First-principles data

Compound  Functional  Remark  Forward barrier E<sub>a</sub>,fwd, referenced to the adsorbed reactant [eV]
elementary step cyclo[CH(SiH)CHCHCHCH]* → cyclo[CH(Si)CHCHCHCH]* + H* on Si-terminated HfSi (210), axes b < c < a  rev-vdW-DF2  this method missed its lab check  0.59